First-principles data

[r²SCAN+rVV10] P42/nmc tetragonal ZrO₂ containing 6.25% magnesium and 12.5% tantalum on the metal sites, stress-free, Zr₂₆Ta₄Mg₂O₆₄ SQS supercell, one configuration: ECN(Ta) = 6.1, mean bond length at Ta sites = 2.018 Å, ECN(Zr) = 6.5, mean bond length at Zr sites = 2.142 Å, ECN(Mg) = 4.9, mean bond length at Mg sites = 2.068 Å